Computed values

With hybrid DFT (HSE06), we obtain for Mg on Ti's site next to interstitial H in rutile TiO2 (P42/mnm) (charge 0, spin 1/2, about C1 symmetry, nucleus: O with 3 Ti at 1.92 to 2.01 Å, 2.69 Å from the atom with the most spin) (remark: this charge is never the stable one) a principal ¹⁷O hyperfine value (smallest in size) of 0.19 MHz, a principal ¹⁷O hyperfine value (middle in size) of 0.34 MHz, a principal ¹⁷O hyperfine value (largest in size) of -12.1 MHz and a core-polarization part of the isotropic ¹⁷O hyperfine coupling of 3.34 MHz.

With hybrid DFT (HSE06), we obtain for the H-O pair (H$_\text{i}$–O$_\text{i}$) in bixbyite O$_3$Y$_2$ (charge 0, spin 1/2, about C1 symmetry, nucleus: O with 4 Y at 2.25 to 2.30 Å, 2.77 Å from the atom with the most spin) (remark: this charge is never the stable one) a principal ¹⁷O hyperfine value (smallest in size) of -1.23 MHz, a principal ¹⁷O hyperfine value (middle in size) of -1.29 MHz, a principal ¹⁷O hyperfine value (largest in size) of -18.1 MHz and a core-polarization part of the isotropic ¹⁷O hyperfine coupling of 4.58 MHz.

With hybrid DFT (HSE06), we obtain for a Re dopant on a Mg site (Re$_\text{Mg}$) in MgO (magnesium oxide) (Fm-3m) (charge +2, spin 3/2, about Oh symmetry, nucleus: O with 1 Re at 2.04 Å and 5 Mg at 2.15 to 2.22 Å, 2.04 Å from the atom with the most spin, mean of 6 alike) a principal ¹⁷O hyperfine value (smallest in size) of 4.62 MHz, a principal ¹⁷O hyperfine value (middle in size) of -5.25 MHz, a principal ¹⁷O hyperfine value (largest in size) of -5.25 MHz and a core-polarization part of the isotropic ¹⁷O hyperfine coupling of 3.68 MHz.

Calculations on interstitial Ag in alpha-Al2O3 (R-3c) (charge 0, spin 1/2, about C3 symmetry, nucleus: O with 4 Al at 1.80 to 2.00 Å, 4.42 Å from the atom with the most spin, mean of 3 alike) with hybrid DFT (HSE06) (remark: this charge is never the stable one) yield a principal ¹⁷O hyperfine value (smallest in size) of -8.17 MHz, a principal ¹⁷O hyperfine value (middle in size) of -8.24 MHz, a principal ¹⁷O hyperfine value (largest in size) of -10.2 MHz and a core-polarization part of the isotropic ¹⁷O hyperfine coupling of 0.27 MHz.

With hybrid DFT (HSE06), we obtain for a Ru dopant on a Zr site (Ru$_\text{Zr}$) in monoclinic O$_2$Zr (charge +2, spin 1, about C1 symmetry, nucleus: O with 1 Ru at 1.99 Å and 2 Zr at 2.12 to 2.13 Å, 1.99 Å from the atom with the most spin) (remark: the ground state is unsure) a principal ¹⁷O hyperfine value (smallest in size) of 1.80 MHz, a principal ¹⁷O hyperfine value (middle in size) of -2.30 MHz, a principal ¹⁷O hyperfine value (largest in size) of -12.8 MHz and a core-polarization part of the isotropic ¹⁷O hyperfine coupling of 2.11 MHz.

Calculations on the La-Ta pair (La$_\text{Hf}$–Ta$_\text{Hf}$) in HfO$_2$ (hafnium oxide) (Pca2$_1$) (charge -3, spin 1/2, about C1 symmetry, nucleus: O with 1 Ta at 2.00 Å, 1 Hf at 2.04 Å and 1 La at 2.45 Å, 2.0 Å from the atom with the most spin) with hybrid DFT (HSE06) (remark: the electron may be partly the host's own) yield a principal ¹⁷O hyperfine value (smallest in size) of 4.84 MHz, a principal ¹⁷O hyperfine value (middle in size) of 6.17 MHz, a principal ¹⁷O hyperfine value (largest in size) of -14.7 MHz and a core-polarization part of the isotropic ¹⁷O hyperfine coupling of 4.14 MHz.

With hybrid DFT (HSE06), we obtain for Cr on Ti's site in tetragonal SrTiO3 (I4/mcm) (charge 0, spin 1, about C1 symmetry, nucleus: O with 1 Ti at 1.89 Å, 1 Cr at 1.97 Å and 2 Sr at 2.69 to 2.70 Å, 1.97 Å from the atom with the most spin) (remark: some of the distortion may be the host's own) a principal ¹⁷O hyperfine value (smallest in size) of -0.05 MHz, a principal ¹⁷O hyperfine value (middle in size) of 0.55 MHz, a principal ¹⁷O hyperfine value (largest in size) of 5.14 MHz and a core-polarization part of the isotropic ¹⁷O hyperfine coupling of 0.91 MHz.

With hybrid DFT (HSE06), we obtain for the Y-vacancy pair (Y$_\text{Ge}$–V$_\text{O}$) in α-quartz GeO$_2$ (P3$_1$21) (charge 0, spin 1/2, about C1 symmetry, nucleus: O with 2 Ge at 1.79 to 1.82 Å and 1 Y at 2.62 Å, part of the defect, 1.82 Å from the atom with the most spin) (remark: this charge is never the stable one) a principal ¹⁷O hyperfine value (smallest in size) of -35.4 MHz, a principal ¹⁷O hyperfine value (middle in size) of -36.8 MHz, a principal ¹⁷O hyperfine value (largest in size) of -99.3 MHz and a core-polarization part of the isotropic ¹⁷O hyperfine coupling of 16.9 MHz.

Calculations on Li on Zn's site next to Mg on Zn's site in wurtzite ZnO (P63mc) (charge 0, spin 1/2, about Cs symmetry, nucleus: O with 4 Zn at 1.95 to 1.99 Å, 3.05 Å from the atom with the most spin, mean of 2 alike) with hybrid DFT (HSE06) yield a principal ¹⁷O hyperfine value (smallest in size) of 3.88 MHz, a principal ¹⁷O hyperfine value (middle in size) of 3.96 MHz, a principal ¹⁷O hyperfine value (largest in size) of -20.0 MHz and a core-polarization part of the isotropic ¹⁷O hyperfine coupling of 6.81 MHz.

With hybrid DFT (HSE06), we obtain for the Cl-N pair (Cl$_\text{O}$–N$_\text{O}$) in beta-Ga$_2$O$_3$ (charge +1, spin 1/2, on the O site with 3 Ga at a mean 1.91 Å and the O site with 3 Ga at a mean 1.87 Å, about C1 symmetry, nucleus: O with 3 Ga at 1.80 to 1.95 Å, 2.97 Å from the atom with the most spin) a principal ¹⁷O hyperfine value (smallest in size) of -0.97 MHz, a principal ¹⁷O hyperfine value (middle in size) of -0.98 MHz, a principal ¹⁷O hyperfine value (largest in size) of -11.4 MHz and a core-polarization part of the isotropic ¹⁷O hyperfine coupling of 2.67 MHz.

With hybrid DFT (HSE06), we obtain for the Sn-Sn pair (Sn$_\text{Si}$–Sn$_\text{Si}$) in alpha-quartz O$_2$Si (charge -1, spin 1/2, about C1 symmetry, nucleus: O with 2 Sn at 1.97 to 2.03 Å, with the most spin) (remark: a lower, rearranged state exists) a principal ¹⁷O hyperfine value (smallest in size) of -45.5 MHz, a principal ¹⁷O hyperfine value (middle in size) of -45.8 MHz, a principal ¹⁷O hyperfine value (largest in size) of -228 MHz and a core-polarization part of the isotropic ¹⁷O hyperfine coupling of 51.1 MHz.

With hybrid DFT (HSE06), we obtain for the C-Mg pair (C$_\text{O}$–Mg$_\text{Hf}$) in ordered Hf$_{0.5}$Zr$_{0.5}$O$_2$ (Pc) (polar orthorhombic phase, Hf and Zr in alternate (001) planes, charge +1, spin 1/2, on the O site with 2 Hf and 1 Zr at a mean 2.11 Å, about C1 symmetry, nucleus: O with 1 C at 1.41 Å, 2 Zr at 2.17 to 2.34 Å and 1 Mg at 2.31 Å, 1.41 Å from the atom with the most spin) (remark: this charge is never the stable one) a principal ¹⁷O hyperfine value (smallest in size) of 1.47 MHz, a principal ¹⁷O hyperfine value (middle in size) of 2.86 MHz, a principal ¹⁷O hyperfine value (largest in size) of -39.4 MHz and a core-polarization part of the isotropic ¹⁷O hyperfine coupling of 9.90 MHz.

Calculations on a Ge dopant on a Hf site (Ge$_\text{Hf}$) in hafnon (HfO$_4$Si) (charge +1, spin 1/2, about C1 symmetry, nucleus: O with 1 Si at 1.61 Å and 2 Hf at 2.11 to 2.24 Å, 2.61 Å from the atom with the most spin) with hybrid DFT (HSE06) yield a principal ¹⁷O hyperfine value (smallest in size) of 5.14 MHz, a principal ¹⁷O hyperfine value (middle in size) of 5.27 MHz, a principal ¹⁷O hyperfine value (largest in size) of -18.3 MHz and a core-polarization part of the isotropic ¹⁷O hyperfine coupling of 6.40 MHz.

With hybrid DFT (HSE06), we obtain for a W dopant on an In site (W$_\text{In}$) in InGaZnO$_4$ (indium gallium zinc oxide) (P2/m) (Ga and Zn ordered in rows, charge +1, spin 1, on the In site with 6 O at a mean 2.19 Å, about C2h symmetry, nucleus: O with 1 W at 2.02 Å, 1 Zn at 2.04 Å and 2 In at 2.19 to 2.25 Å, 2.02 Å from the atom with the most spin, mean of 4 alike) (remark: sensitive to the k-mesh) a principal ¹⁷O hyperfine value (smallest in size) of 1.40 MHz, a principal ¹⁷O hyperfine value (middle in size) of 2.43 MHz, a principal ¹⁷O hyperfine value (largest in size) of -6.23 MHz and a core-polarization part of the isotropic ¹⁷O hyperfine coupling of 0.41 MHz.

With hybrid DFT (HSE06), we obtain for a Pt dopant on a Sn site (Pt$_\text{Sn}$) in tetragonal rutile O$_2$Sn (charge +1, spin 1/2, about D2h symmetry, nucleus: O with 1 Pt at 2.00 Å and 2 Sn at 2.08 to 2.11 Å, 2.0 Å from the atom with the most spin, mean of 4 alike) a principal ¹⁷O hyperfine value (smallest in size) of 2.23 MHz, a principal ¹⁷O hyperfine value (middle in size) of 3.34 MHz, a principal ¹⁷O hyperfine value (largest in size) of -14.0 MHz and a core-polarization part of the isotropic ¹⁷O hyperfine coupling of 3.83 MHz.

Calculations on the F-F pair (F$_\text{O}$–F$_\text{O}$) in zircon-type O$_4$SiZr (charge +1, spin 1/2, about C2 symmetry, nucleus: O with 1 Si at 1.64 Å and 2 Zr at 2.14 to 2.33 Å, 2.33 Å from the atom with the most spin, mean of 2 alike) with hybrid DFT (HSE06) (remark: this charge is never the stable one) yield a principal ¹⁷O hyperfine value (smallest in size) of -1.11 MHz, a principal ¹⁷O hyperfine value (middle in size) of 1.86 MHz, a principal ¹⁷O hyperfine value (largest in size) of 2.05 MHz and a core-polarization part of the isotropic ¹⁷O hyperfine coupling of 0.17 MHz.